| crystal | symmetry | functional | result |
|---|---|---|---|
| Ba2YCu3O6F | Pmmm, No. 47 | r2SCAN shifted to the HSE06 gap | n(0) 2.33; ε_inf 5.41; refractive index at a wavelength of 589 nm 2.57; long-wavelength birefringence 0.394; birefringence value (Δn) at λ = 589 nm 0.603; lowest photon energy with direct absorption coefficient α_dir ≥ 1 μm⁻¹ 3.03 eV |
| CsMnPO4 | Pna21, No. 33 | r2SCAN+U shifted to the HSE06 gap | n(0) 1.61; ε_inf 2.59; refractive index at a wavelength of 589 nm 1.62; long-wavelength birefringence 0.000; birefringence value (Δn) at λ = 589 nm 0.001; Abbe coefficient 59 |
| PrSc3S6 | P21/m | r2SCAN shifted to the HSE06 gap | n(0) 2.71; ε_inf 7.35; refractive index at a wavelength of 589 nm 3.02; long-wavelength birefringence 0.042; birefringence value (Δn) at λ = 589 nm 0.102; lowest photon energy with direct absorption coefficient α_dir ≥ 1 μm⁻¹ 2.12 eV |
| Nd3EuO4Cl4 | Pmm2 | r2SCAN shifted to the HSE06 gap | n(0) 1.93; ε_inf 3.74; refractive index at a wavelength of 589 nm 1.98; long-wavelength birefringence 0.079; birefringence value (Δn) at λ = 589 nm 0.118; Abbe coefficient 16 |
| MgInAlS4 | I-4, No. 82 | r2SCAN shifted to the HSE06 gap | n(0) 2.13; ε_inf 4.56; refractive index at a wavelength of 589 nm 2.22; long-wavelength birefringence 0.001; birefringence value (Δn) at λ = 589 nm 0.007; Abbe coefficient 19 |
| C5H6F6O2 | P1, No. 1 | r2SCAN+rVV10 shifted to the HSE06 gap | n(0) 1.47; ε_inf 2.16; refractive index at a wavelength of 589 nm 1.48; long-wavelength birefringence 0.038; birefringence value (Δn) at λ = 589 nm 0.039; Abbe coefficient 99 |
| Na2LuWO4(PO4) | Ibca, No. 73 | r2SCAN shifted to the HSE06 gap | n(0) 1.72; ε_inf 2.95; refractive index at a wavelength of 589 nm 1.74; long-wavelength birefringence 0.038; birefringence value (Δn) at λ = 589 nm 0.040; Abbe coefficient 49 |
| Cs5RuO4F2 | Amm2, No. 38 | r2SCAN+rVV10 shifted to the HSE06 gap | n(0) 1.74; ε_inf 3.02; refractive index at a wavelength of 589 nm 1.79; long-wavelength birefringence 0.009; birefringence value (Δn) at λ = 589 nm 0.023; lowest photon energy with direct absorption coefficient α_dir ≥ 1 μm⁻¹ 2.74 eV |